Calculated properties

formula & system & functional & remark & result \\
\hline
elementary step Mo(CO)6* + * → Mo(CO)5* + CO* on Mo(111) & - & rev-vdW-DF2 & this method puts whole depositions too far uphill & reaction energy (each species adsorbed separately) -1.07 eV \\
the reaction Rh(C2H4)* → Rh* + C2H4* on Si-terminated MnP-type RhSi(011) (axes b < a < c) & - & r²SCAN+rVV10//rev-vdW-DF2 & this method puts whole depositions too far uphill & reaction energy (each species adsorbed separately) 0.62 eV \\
elementary step CH3NCCH* + * → CH2NCCH* + H* on Ru(10-11) & - & r²SCAN+rVV10//rev-vdW-DF2 & not checked against measurements & reaction energy (each species adsorbed separately) -0.06 eV \\
the reaction (CH3)3CNH2* → (CH3)3CNH* + H* on Si-terminated Mo5Si3(110) & - & r²SCAN+rVV10//rev-vdW-DF2 & not checked against measurements & reaction energy (each species adsorbed separately) -0.90 eV \\
TiN(100) (clean surface) & reaction [C6H5N]H* + HfCl4 → [C6H5N]HfCl3* + HCl at a full inhibitor layer of aniline (bound by aniline → C6H6N* + ½ H2; 4.5 per nm²), less one molecule per cell,, 1.78 nm² surface unit cell & rev-vdW-DF2//r²SCAN+rVV10 & not checked against measurements & reaction energy (from the separated reactants to the separated products) 1.18 eV \\
the reaction Ni(iPr-amd)* + H* → Ni* + HiPr-amd* on Ni-terminated δ-Ni2Si(100) (axes b < a < c) & HiPr-amd: N,N'-diisopropylacetamidine, iPr-amd: N,N'-diisopropylacetamidinate & RPBE//rev-vdW-DF2 & this method puts whole depositions too far uphill & reaction energy (each species adsorbed separately) -0.45 eV \\
otherwise clean (2×1)-Si(001) with a lone Ga atom right below the active site & reaction Cl* + H* → HCl(g) (recombinative desorption) at the two atoms of one dimer (Si-Cl and Si-H), surface cell area 2.36 nm² & r²SCAN+rVV10 & not checked against measurements & reaction energy (to the separated products) 2.82 eV \\
reaction (Cp)* → cyclo[CCHCHCHCH]* + H* on Si-terminated C54-TiSi2(111) & - & optB88-vdW//rev-vdW-DF2 & not checked against measurements; the surface itself rearranges & reaction energy (each species adsorbed separately) 0.19 eV \\
dissociation of adsorbed H2 into 2 adsorbed H atoms on Rh(111) at an O precoverage of 7.9 nm⁻² & 1.01 nm² surface supercell & RPBE//rev-vdW-DF2 & not checked against measurements; the search may have missed a lower arrangement of the layer & reaction energy (each species adsorbed separately) -0.08 eV \\
amorphous Si3N4 with 4.3 NH2 and 4.3 NH per nm² & reaction N-H* + Hf(OtBu)4 → N-Hf(OtBu)3* + tBuOH (Hf(OtBu)4 = tetrakis(tert-butoxo)hafnium) at a full inhibitor layer of acetylacetone (enol) (bound by Hacac + NH2* → C5H7O2* + NH3; 3.4 per nm²), less one molecule per cell,, 1.16 nm² cell & rev-vdW-DF2//r²SCAN+rVV10 & not checked against measurements; its edge-sharing tetrahedra may be unusually reactive; one patch of a glass that a learned potential made; the slab has a lower form & reaction energy (from the separated reactants to the adsorbed products) 2.98 eV; reaction energy (from the separated reactants to the separated products) 1.70 eV \\
reaction Pt(MeCp)* → Pt* + (MeCp)* on Pt(111) & - & rev-vdW-DF2 & this method puts whole depositions too far uphill & reaction energy (each species adsorbed separately) 0.16 eV \\
clean Si(001)-2x1 & reaction GeH2(g) → GeH2* (addition to dangling bonds; the Ge atom bridges the two sites) at the two atoms of one dimer (bare Ge and bare Ge), surface cell area 2.36 nm² & HSE06-D3(BJ)//r²SCAN+rVV10 & not checked against measurements & reaction energy (from the separated reactants to the product) -2.58 eV \\